Calculated properties

SiGe (P63/mmc) by DFT-PBEsol (remark: doubtful: it includes the strain energy of another functional's geometry) => enthalpy of formation 0.3 eV atom⁻¹
ordered GaSb0.75P0.25 (P-43m) by DFT-PBE => enthalpy of formation -0.2 eV atom⁻¹
YCd2Ge2 (P-3m1) by PET-MAD-S 1.6 (machine-learned potential) => enthalpy of formation -0.4 eV atom⁻¹
RbCuMgF4 (P4/mmm) by DFT (LDA) (remark: doubtful: it includes the strain energy of another functional's geometry) => enthalpy of formation -2.5 eV atom⁻¹
ordered PtNiGe0.5Si1.5 (P4mm) by DFT (r2SCAN) (remark: doubtful: it includes the strain energy of another functional's geometry) => enthalpy of formation -0.4 eV atom⁻¹
LaLuAl2O6 (P4/mmm) by DFT-PBE => enthalpy of formation -3.2 eV atom⁻¹
ZnCd2F2Br4 (P4/mmm) by DFT (r2SCAN) => enthalpy of formation -1.4 eV atom⁻¹
ordered Cd0.5Zn0.5Se (R-3m) by DFT-PBEsol => enthalpy of formation -0.4 eV atom⁻¹
NiIn2SnO6 (P-6m2) by DFT (r2SCAN) (remark: doubtful: it includes the strain energy of another functional's geometry) => enthalpy of formation -1.5 eV atom⁻¹
TeGeO4 (Cmmm) by DFT-PBEsol => enthalpy of formation -1.2 eV atom⁻¹
Ba2TaTiO6 (P4/mmm) by optB88-vdW => enthalpy of formation -3.5 eV atom⁻¹
Mo2Zr2C3N (R-3m) by DFT-PBE (remark: doubtful: it includes the strain energy of another functional's geometry) => enthalpy of formation -0.5 eV atom⁻¹
Si3C2Ge (Cm) by DFT-PBEsol => enthalpy of formation 0.5 eV atom⁻¹
BeTaMoNi3 (P-3m1) by DFT-PBE => enthalpy of formation -0.2 eV atom⁻¹
ordered Hf0.25Ti0.75Si (Pmmm) by PET-OMAD-S (machine-learned potential) => enthalpy of formation -0.6 eV atom⁻¹
CdInGe (F-43m) by DFT-PBE => enthalpy of formation 0.1 eV atom⁻¹